DFT results

* Ba2AuN (R3m): mTASK mean electron effective mass 0.45 electron masses
* monoclinic Ba3SrGe2Se8 (Pm): DFT (PBEsol) formation energy -1.4 eV per atom
* Hg3Zn2Se5 (Imm2): PET-MAD-S 1.6 (machine-learned potential) lowest optical phonon at the zone centre (negative if imaginary) 21.21 cm⁻¹, mean lattice thermal conductivity at 300 K 0.660 W/(m K), mean lattice thermal conductivity at 300 K with a single isotope of each element 0.663 W/(m K)
* tungstenite (WS2) (P6_3/mmc), -1% uniaxial strain along [1-100]: DD-r²SCANH calculated band gap 1.5 eV [measured: unstrained WS2 (P63/mmc): band gap 1.4 eV (bulk, indirect)]